Simulation summary

* ordered In₀.₃₇₅Ga₀.₆₂₅Se₀.₅S₀.₅ [P1, #1], point defect As_S (site 2 of 4), 1/8 substitution: r²SCAN+D3(BJ) substitution energy E_sub 1.86 eV